Simulation summary

nickel beryllium boride (Ni4BeB4) (C2/m) was studied in PBEsol, Reuss's bound at 300 K, where its Reuss bulk modulus at 300 K by PBEsol equals 245.1 GPa. Within PBEsol, Reuss's bound at 300 K, Zr2BS MAX phase is found to have a Reuss bulk modulus at 300 K by PBEsol of 149 GPa. Within PBEsol, Reuss's bound at 300 K, Dy3Hg3Sn2 intermetallic (Cmcm) is found to have a Reuss bulk modulus at 300 K by PBEsol of 71.4 GPa. Within PBEsol, Reuss's bound at 300 K, terbium nickel germanide (TbNi2Ge2) (I4/mmm) is found to have a Reuss bulk modulus at 300 K by PBEsol of 126.5 GPa.